The point defect Cl_{i} in ordered In0.125Al0.875N (space group Cm) (an ordered alloy) was studied in DD-RSH-CAM, where its minimum Cl–N interatomic distance in charge state +1 equals 1.66 angstrom, its minimum Cl–N interatomic distance in charge state 0 equals 2.06 angstrom and its minimum Cl–Al interatomic distance in charge state -1 equals 2.08 angstrom.